{"compound": "Sn5Pb4Si", "space_group": "Cm", "method": "DFT-r2SCAN", "mean distance d_avg of the 4 nearest atoms from the Pb site [angstrom]": 2.897}
{"compound": "PbSi7C2", "space_group": "Cm", "method": "DFT-r2SCAN", "mean distance d_avg of the 4 nearest atoms from the Pb site [angstrom]": 2.424}
{"compound": "Pb6Zn4Se2TeS7", "space_group": "Pm", "method": "DFT-r2SCAN", "mean distance d_avg of the 4 nearest atoms from the Pb site [angstrom]": 2.959}
{"compound": "Pb2SiGe2", "space_group": "Cm", "method": "DFT-r2SCAN", "mean distance d_avg of the 4 nearest atoms from the Pb site [angstrom]": 2.835}
{"compound": "Cu2HgPbS3Se", "space_group": "Cm", "method": "DFT-r2SCAN", "mean distance d_avg of the 4 nearest atoms from the Pb site [angstrom]": 2.635}
{"compound": "Cu2HgPbSeTe3", "space_group": "Cm", "method": "DFT-r2SCAN", "mean distance d_avg of the 4 nearest atoms from the Pb site [angstrom]": 2.881}
{"compound": "Pb6S3SeTe2", "space_group": "Cm", "method": "DFT-PBEsol", "mean distance d_avg of the 4 nearest atoms from the Pb site [angstrom]": 2.972}
{"compound": "Tl2PbSe3", "space_group": "C2/m", "method": "DFT-PBEsol", "mean distance d_avg of the 4 nearest atoms from the Pb site [angstrom]": 2.984}
{"compound": "Cu2PbS3", "space_group": "Cc", "method": "DFT-PBEsol", "mean distance d_avg of the 4 nearest atoms from the Pb site [angstrom]": 2.641}